DFT results

compound; symmetry; case; method; theoretical bandgap [eV]
Pb4CdS5; I4; (110) surface, 19.4 Å film; GGA-PBEsol; 1.06
Y2NiIn; P4/mmm; (110) surface, 7.2 Å film; HSE; 0.00
Au8Ag3Al2; Cmmm; (010) surface, 22.4 Å film; HSE12; 0.00
BaMg6Ag2Au2; Amm2; -; vdW-DF3-opt1; 0.00
Ti3Cu2In3; P-62m, #189; -; HSE; 0.00
CsAlTe2; C2/c; -; r2SCAN+SOC; 2.45
Ba2Ag2Sn; C2/c; (010) surface, 12.6 Å film; BLYP+D3; 0.00
ThSb; Pm-3m; (110) surface, 16.2 Å film; HSE; 0.00
TaTe5; Cmcm, #63; 2D slab, 2 layers; r2SCAN+D3(BJ)-ATM; 0.00
TiTa4Mo5; P4/mmm, #123; (110) surface plane, 4.5 Å film; HSE; 0.00
YScPd; P-62m, #189; (10-10) surface plane, 18.3 Å film; r²SCAN; 0.00
HfFeNi4; R3m, #160; -; HSE; 0.00
Rh5Pt4; I4/mmm, #139; (001) surface plane, 5.8 Å film; HSE; 0.00
Zr2Ni3Sn2; R3m; (11-20) surface, 10.9 Å film; HSE; 0.00
V3CrAl2C2; P3m1; (11-20) surface, 7.2 Å film; HSE; 0.00
HfZrCS; R3m, #160; (11-20) surface plane, 10.1 Å film; HSE; 0.00
ScHf2Al3; Imma, #74; -; r2SCAN+SOC; 0.00
HfTaMn2; P4/mmm, #123; (110) surface plane, 4.3 Å film; HSE; 0.00
ScGeTe3; P21/m; sheet, 2 layers; r2SCAN+rVV10; 0.00
Ba3Pd2Ge4; C2/m; (110) surface, 4.0 Å film; HSE; 0.25
Ta2VC2; R-3m; (11-20) surface, 7.7 Å film; r2SCAN+SOC; 0.00
MgAu6Zn5; Immm, #71; (001) surface plane, 13.1 Å film; HISS; 0.00
TaCu5; -; (101)-oriented slab, about 10 Å thick ({301} on the underlying tetragonal axes); HSE; 0.00
Cs2NaTiCl6; Fm-3m, #225; (110) surface plane, 14.6 Å film; LDA; 0.00
Zr2ZnN; R-3m, #166; (11-20) surface plane, 6.5 Å film; HSE; 0.00
Ni3Cu7; C2/m; (010) surface, 7.1 Å film; GGA-PBEsol; 0.00
Ba3MoO6; R-3, #148; -; GW (G0W0@r2SCAN); 3.90
Mo2Rh2Pt5; C2/m, #12; (100) surface plane, 8.2 Å film; LDA; 0.00
Cs2Ga2As2O; C2/m; (110) surface, 11.4 Å film; HSE; 1.92
CaMg5P4; P-3m1; -; HSE12s; 1.89
IrPtNi3Al5; P4mm; (110) surface, 8.2 Å film; HSEsol; 0.00
Pt2Cu5Ge; Pbam, #55; (100) surface plane, 7.9 Å film; HSEsol; 0.00